1. amorphous 1:3:6 indium-gallium-zinc oxide, Zn atom (neighbours O at 1.86, 1.87 and 1.92 Å; nearest metal Zn at 2.96 Å; 2.77 Å from the defect) at interstitial H (charge +1; as a hydroxyl; nearest metals Zn at 2.4 Å, Ga at 2.5 Å, Zn at 2.6 Å, Zn at 2.8 Å and Zn at 2.9 Å): HSE06 ΔSCF on r²SCAN geometries (remark: not checked against measurements; a learned potential made the glass; without the cell's charged background, about 0.2 eV higher per unit of positive charge) Zn 2p XPS binding energy shift vs. the mean over Zn atoms in the defect-free film 0.53 eV
2. transition state of the gas-phase ligand exchange Ir(acac)(CO)2 + AlH3 → IrH(CO)2 + AlH2(acac), singlet path, step 2 of 2; acac: acetylacetonate: ωB97X-D3(BJ) abs(ν<sub>imag</sub>) 79 1/cm, Ir–Al bond length (additional bond between the reactants) 2.57 Å, Mayer bond order of the additional Ir–Al bond between the two reactants 0.52, net Hirshfeld charge on the first reactant moiety 0.12 e
3. the gas-phase dissociation Fe(CO)3(CNMe) → Fe(CO)2(CNMe) + CO, CNMe: methyl isocyanide: ωB97M-V//ωB97X-D3(BJ) (remark: not checked against measurements; a ground state's spin is unsure) ΔE<sub>diss</sub>(0 K) 1.31 eV
4. reaction SiOH* → OH* + Si* on Si-terminated tetragonal MoSi2(112): RPBE//rev-vdW-DF2 (remark: the surface itself rearranges) activation energy from the adsorbed reactant 0.65 eV
5. zinc-blende GeSi, substitutional Y on the Si site (Y<sub>Si</sub>), ordered approximant, charge state q = +1, with Y off-centering, 1 x 10^20 defects per cm³, electron–phonon scattering not included: HSE06 (partly with r²SCAN force constants) + T-matrix and Boltzmann transport (remark: the same calculation in r2SCAN missed its lab check on dopants that give free carriers; rough, as its electronic state depends on the k-points; the real, disordered material conducts heat much less well) relative decrease in lattice thermal conductivity κ<sub>L</sub> at 300 K 78 %, excess thermal resistivity at 300 K 26 m K/kW
6. amorphous Ga-Zn oxide (Ga:Zn = 5:1), O atom (bonded to 3 Ga and 1 Zn; 2.75 Å from the defect) at an O vacancy (charge 0; the missing O was bonded to 2 Ga and 2 Zn; nearest metals Ga at 1.5 Å, Ga at 1.7 Å, Zn at 2.5 Å, Zn at 2.6 Å and Ga at 3.3 Å): DFT-r2SCAN (remark: such values missed their lab check; a learned potential made the glass; the sign means little, as η is near 1) oxygen-17 quadrupolar coupling C_Q -2.42 MHz, EFG tensor asymmetry 0.99
7. otherwise H-covered Si(001)-2×1, band of the symmetric Si-H stretch of SiH3 bonded to Si (one mode per cell) at the reacting site after the step Si2H6(g) → SiH3* + SiH3* (at the two atoms of one dimer (bare Si and bare Ge)), 2.4 nm² cell: rev-vdW-DF2 (remark: the product may have lower forms) average bond length for the stretching mode 1.498 Å
8. regular Al-O bond near the interface of Al2O3 on Ga-terminated GaAs(001), 1.2 Å into the amorphous Al2O3 from interface 1, the upper cation-terminated (001) face of GaAs against Al2O3, total charge 0, reaction: Al-O + HF → Al-F + H-O: r²SCAN+rVV10 (remark: one path at one site in one model; the bonds that change differ from those named; may include a change elsewhere in the stack; the start is hardly a minimum; not checked against measurements) forward barrier height 0.02 eV, reaction energy (negative = exothermic) -1.53 eV